Computed values

Calculations on the reaction [C5H4N]* + Ru(tmm)(CO)3 → [C5H4N]Ru(tmm)(CO)2* + CO (Ru(tmm)(CO)3 = tricarbonyl(trimethylenemethane)ruthenium) at a full inhibitor layer of pyridine (bound by pyridine → C5H4N* + ½ H2; 4.6 per nm²) on bare Mo(110) slab (at a gas pressure of 10 Pa, in a 1.54 nm² simulation cell) with transition-state theory on r²SCAN+rVV10 (remark: not checked against measurements; from a constrained structure, not a true saddle; with estimated vibrations) yield a log10 of the attempt frequency for reaction from the adsorbed state in s⁻¹ at 250 °C of 10.8 and a base-10 logarithm of the unimolecular rate constant from the adsorbed state in s⁻¹ at 250 °C of -31.5.

With transition-state theory on r²SCAN+rVV10, we obtain for the reaction N-H* + Mo(MeCp)(CO)2(NO) → N-Mo(CO)2(NO)* + MeCpH (Mo(MeCp)(CO)2(NO) = dicarbonyl(methylcyclopentadienyl)(nitrosyl)molybdenum) at a full inhibitor layer of acetylacetone (enol) (bound by Hacac + NH2* → C5H7O2* + NH3; 3.4 per nm²) on a-Si3N4 with an areal density of 4.3 per nm² for NH2 and 4.3 per nm² for NH (at a gas pressure of 10 Pa, in a 1.16 nm² simulation cell) (remark: not checked against measurements; from a constrained structure, not a true saddle; its edge-sharing tetrahedra may be unusually reactive; one patch of a glass that a learned potential made; the slab has a lower form; with estimated vibrations) a log10 of the attempt frequency for reaction from the adsorbed state in s⁻¹ at 250 °C of 11.7 and a base-10 logarithm of the unimolecular rate constant from the adsorbed state in s⁻¹ at 250 °C of -42.9.

With transition-state theory on r²SCAN+rVV10, we obtain for the reaction Hf(NMe2)4 → Hf(NMe2)3* + NMe2* (Hf(NMe2)4 = tetrakis(dimethylamido)hafnium) at a full inhibitor layer of C6H6 (bound by C6H6 → C6H6*; 2.5 per nm²), less one molecule per cell, on bare Ru(0001) slab (at a gas pressure of 10 Pa, in a 1.57 nm² simulation cell) (remark: not checked against measurements; the inhibitors move aside, over an unknown barrier; with estimated vibrations) a log10 of the attempt frequency for reaction from the adsorbed state in s⁻¹ at 250 °C of 13.1 and a base-10 logarithm of the unimolecular rate constant from the adsorbed state in s⁻¹ at 250 °C of 8.5.

With transition-state theory on r²SCAN+rVV10, we obtain for the reaction O-H* + Ru(tmm)(CO)3 → O-Ru(CO)3(tmm·H)* (Ru(tmm)(CO)3 = tricarbonyl(trimethylenemethane)ruthenium) at a full inhibitor layer of CF3COOH (bound by CF3COOH + OH* → C2O2F3* + H2O; 3.4 per nm²) on amorphous SiO2 surface bearing 4.1 OH groups per nm² (at a gas pressure of 10 Pa, in a 1.45 nm² simulation cell) (remark: not checked against measurements; a higher saddle may lie on the way; from a constrained structure, not a true saddle; one patch of a glass that a learned potential made; the slab has a lower form; with estimated vibrations) a log10 of the attempt frequency for reaction from the adsorbed state in s⁻¹ at 250 °C of 11.9 and a base-10 logarithm of the unimolecular rate constant from the adsorbed state in s⁻¹ at 250 °C of -4.8.

Calculations on the reaction O-H* + Mo(MeCp)(CO)2(NO) → O-Mo(CO)2(NO)* + MeCpH (Mo(MeCp)(CO)2(NO) = dicarbonyl(methylcyclopentadienyl)(nitrosyl)molybdenum) at a full inhibitor layer of (dimethylamino)trimethylsilane (bound by SiMe3(NMe2) + H* → SiC3H9* + C2H7N; 2.7 per nm²), less one molecule per cell, on amorphous Al2O3 surface bearing 7.2 OH groups per nm² (at a gas pressure of 10 Pa, in a 1.11 nm² simulation cell) with transition-state theory on r²SCAN+rVV10 (remark: not checked against measurements; an unconfirmed saddle; one patch of a glass that a learned potential made; the slab has a lower form; with estimated vibrations) yield a log10 of the attempt frequency for reaction from the adsorbed state in s⁻¹ at 250 °C of 13.5 and a base-10 logarithm of the unimolecular rate constant from the adsorbed state in s⁻¹ at 250 °C of -1.5.

With transition-state theory on r²SCAN+rVV10, we obtain for the reaction Mo(NMe2)4 → Mo(NMe2)3* + NMe2* (Mo(NMe2)4 = tetrakis(dimethylamido)molybdenum) at a full inhibitor layer of acetic acid (bound by AcOH → C2H3O2* + ½ H2; 7.4 per nm²), less one molecule per cell, on bare W(110) slab (at a gas pressure of 10 Pa, in a 1.48 nm² simulation cell) (remark: not checked against measurements; from a constrained structure, not a true saddle; the inhibitors move aside, over an unknown barrier; with estimated vibrations) a log10 of the attempt frequency for reaction from the adsorbed state in s⁻¹ at 250 °C of 8.6 and a base-10 logarithm of the unimolecular rate constant from the adsorbed state in s⁻¹ at 250 °C of -31.0.

Calculations on the reaction Mo(NMe2)4 → C8H23MoN4* + H* (by C-H scission, on the surface's metal atoms; Mo(NMe2)4 = tetrakis(dimethylamido)molybdenum) at a full inhibitor layer of butanethiol (bound by BuSH → C4H9S* + ½ H2; 5.6 per nm²), less one molecule per cell, on TiN(100) (clean surface) (at a gas pressure of 10 Pa, in a 1.78 nm² simulation cell) with transition-state theory on r²SCAN+rVV10 (remark: not checked against measurements; from a constrained structure, not a true saddle; its electronic state is in doubt; the inhibitors move aside, over an unknown barrier; the reference layer relaxed to a lower form; with estimated vibrations) yield a log10 of the attempt frequency for reaction from the adsorbed state in s⁻¹ at 250 °C of 8.0 and a base-10 logarithm of the unimolecular rate constant from the adsorbed state in s⁻¹ at 250 °C of -27.9.

Calculations on the reaction O-H* + MoCl5 → O-MoCl4* + HCl at a full inhibitor layer of butanethiol (bound by BuSH + OH* → C4H9S* + H2O; 3.3 per nm²), less one molecule per cell, on amorphous HfO2 surface bearing 6.7 OH groups per nm² (at a gas pressure of 10 Pa, in a 1.19 nm² simulation cell) with transition-state theory on r²SCAN+rVV10 (remark: not checked against measurements; one patch of a glass that a learned potential made; with estimated vibrations) yield a log10 of the attempt frequency for reaction from the adsorbed state in s⁻¹ at 400 °C of 13.2 and a base-10 logarithm of the reactive sticking coefficient, 400 °C of 0.0.